Calculated properties

Calculations on trigonal NiAu3In2 (P-3m1) with HSE06 hybrid DFT yield a density of states within about 0.2 eV of the Fermi level of 0.258 states/eV per atom.

Calculations on NiAs-type ScTe (P63/mmc) with MS-B86bl yield a density of states within about 0.2 eV of the Fermi level of 0.755 states/eV per atom.

Calculations on cubic zinc selenide (Fm-3m) (+1% isotropic strain within the (001) plane) with mBEEF yield a density of states within about 0.2 eV of the Fermi level of 0.286 states/eV per atom, a mean Fermi velocity of 3.900 10⁵ m/s, an energy relative to the unstrained cell of 1.309 meV/atom and a mean in-plane stress, positive in tension of 0.852 GPa.

With DFT-LDA, we obtain for hexagonal IrAl2 (P-62m) a density of states within about 0.2 eV of the Fermi level of 0.236 states/eV per atom.